Simulation summary

Sc6SnP2S3 in C2/m
functional: r2SCAN meta-GGA
elastic constant (C11): 187 GPa
elastic constant (C12): 40.9 GPa
elastic constant (C13): 37.4 GPa
elastic constant (C22): 156 GPa
elastic constant (C23): 75.9 GPa
elastic constant (C33): 162 GPa

CaWON2 in Pmc21
functional: r2SCAN meta-GGA
electron density of states mass: 3.5 m_e
effective density of conduction states at 300 K: 1.7e+20 per cm³
distance to the next conduction band: 0.52 eV
hole mass: 1.1 m_e
hole density of states mass: 2.5 m_e
effective density of valence states at 300 K: 9.8e+19 per cm³

FeNi3Rh in P1
functional: r2SCAN meta-GGA
mean Bader basin volume (Fe): 10.3 Å³
mean Bader basin volume (Ni): 11.0 Å³
mean Bader basin volume (Rh): 14.8 Å³

TcBr3Cl in Cc
functional: r2SCAN+rVV10
quadrupole coupling size (Cl): 31.8 MHz
highest NQR line (Cl): 16.0 MHz

Ca2CuAu4Ga3 in P-4m2
functional: r2SCAN meta-GGA
width of hyperbolic range: 0.00 eV
mean interband ε2 from 800 to 2500 nm: 33

La6IrSn2 in P-62m
functional: r2SCAN meta-GGA
nearest neighbours (La–Ir): 3.00 Å
nearest neighbours (La–Sn): 3.39 Å

CoAgZn2 in P4/mmm
functional: r2SCAN meta-GGA
formation energy: -0.01 eV per atom

HfPtZn2 in Cmcm
functional: r2SCAN meta-GGA
width of hyperbolic range: 0.00 eV
mean interband ε2 from 800 to 2500 nm: 41

MnInWO6 in P4_2nm
functional: r2SCAN+U
net magnetic moment: 0.44 μB per atom

Zr2CrB6 in P6/mmm
functional: r2SCAN meta-GGA
electrons per atom (filled shells, Zr 4d): 3.0
band centre from the Fermi level (filled shells, Zr 4d): -3.74 eV
electrons per atom (filled shells, Cr 3d): 4.9
band centre from the Fermi level (filled shells, Cr 3d): -2.43 eV
electrons per atom (filled shells, B 2p): 2.5
band centre from the Fermi level (filled shells, B 2p): -4.87 eV

CoCl2·6H2O in C2/m
functional: r2SCAN+U+rVV10
formation energy: -1.10 eV per atom
measured: formation enthalpy = -2130 kJ/mol for CoCl2(H2O)6 (298.15 K)

V2Cr13 in P-1
functional: r2SCAN meta-GGA
mean Bader charge (V): 0.46 e
mean Bader charge (Cr): -0.07 e